Simulation summary

formula	space group	case	theory	remark	Huang–Rhys factor in charge state +1, starting from the geometry of charge state 0	effective phonon frequency ħΩ for charge state +1 in the +1/0 configuration coordinate diagram [meV]	Huang–Rhys factor in charge state 0, starting from the geometry of charge state +1	effective phonon frequency ħΩ for charge state 0 in the +1/0 configuration coordinate diagram [meV]	PL FWHM (0 K, hole capture, initial charge 0) [eV]
wurtzite GaN	P63mc	Fe on Ga's site next to interstitial H, net spin 5 μB at charge +1 and 4 μB at charge 0, in a metastable form at charge +1	HISS	one vibration describes it poorly; such values missed their lab check	12	55	22	58	0.28